{"compound": "the aqueous cleavage of the Ti-N bond of Ti(OH)3-NHTi(OH)3 (a cluster model of the oxidised surface of a nitride of Ti) by two HF", "system": "3 further explicit waters, etchant at 1 mol/L, its parts already together, a path on which the metal first binds the new group", "method": "ωB97M-V/C-PCM//B3LYP-D4", "remark": "this method missed its lab check; includes the metal's uptake of water; the metal may hold too few waters; forms with a further bridge, which can be much lower, were left out", "Gibbs free energy of the reactant complex relative to the separated reactants at 25 °C [kJ mol⁻¹]": -36.8, "Gibbs free energy of the first transition state (Ti-F bond formation and H transfer) relative to the separated reactants at 25 °C [kJ mol⁻¹]": -39.3, "relative Gibbs energy of intermediate 1 (bond intact, new group other than H2O on the metal center, 25 °C, separated reactants = 0) [kJ mol⁻¹]": -72.8, "G_rel(TS2) at 25 °C (Ti–F bond making, isolated reactants = 0) [kJ mol⁻¹]": -64.9, "Gibbs energy of the 2nd intermediate with respect to the infinitely separated reactants at 25 °C (bond retained, new group other than water coordinated to the metal) [kJ mol⁻¹]": -106.5, "G(product complex) − G(separated reactants) at 25 °C [kJ mol⁻¹]": -140.0}
{"compound": "bare Mo(110)", "system": "reaction SiMe3(OMe) → C4H11OSi* + H* (by C-H scission; SiMe3(OMe) = methoxytrimethylsilane), 1.12 nm² cell", "method": "optB88-vdW//r2SCAN+rVV10", "remark": "not checked against measurements", "reaction energy to the adsorbed products, relative to the separated reactants [eV]": -1.79}